- Zn₂ScGa₃O₈ (R3̄m), lattice fixed to that of Zn₂AlGa₃O₈: G0W0+BSE n at 589 nm including e–h interaction 1.945
- Cd₄HgZnTe₆ (P3m1): SevenNet-l3i5 (machine-learned potential) enthalpy of formation -0.41 eV/atom
- CaAg₂ (Imma), +1.5% (010) biaxial strain: GGA-PBEsol wavenumber of the lowest-lying optical phonon at the Brillouin zone centre (negative if imaginary) 58.51 1/cm
- Cs6OSe2 (P-3m1): r2SCAN+D3(BJ) (remark: without LO-TO splitting) ω_max(Γ) 240 1/cm
- V₃Se₂ (I4/mmm): HSE06 (remark: doubtful: it includes the strain energy of another functional's geometry) enthalpy of formation -0.60 eV/atom
- CdSiP₂ (I4̄2d), +1.5% uniaxial strain parallel to [100]: BLYP wavenumber of the lowest-lying optical phonon at the Brillouin zone centre (negative if imaginary) 65.64 1/cm
- ordered Zn₀.₅Cd₀.₅S (P4̄m2): r2SCAN+D4 low-frequency dielectric constant 8.8
- Ce3InN (Pm-3m): r²SCAN DOS within ~0.2 eV of EF 1.058 states/eV per atom, spin polarisation near the Fermi level 56.68 %, largest local magnetic moment (spin contribution) 0.854 Bohr magnetons
- Sc₂HfPt₃ (Immm): GGA-PBEsol (remark: without LO-TO splitting) ω_max(Γ) 225 1/cm
- NiRe₂O₈ (P3̄m1), +3% (0001) biaxial strain: r2SCAN+rVV10 wavenumber of the lowest-lying optical phonon at the Brillouin zone centre (negative if imaginary) 10.71 1/cm
- Zn₂Al (Cmmm): HSE06 wavenumber of the lowest-lying optical phonon at the Brillouin zone centre (negative if imaginary) 85.97 1/cm
- CaZn₂In (P4/mmm), lattice fixed to that of CaAu₂In: PET-OMAD-S (machine-learned potential) wavenumber of the lowest-lying optical phonon at the Brillouin zone centre (negative if imaginary) 37.37 1/cm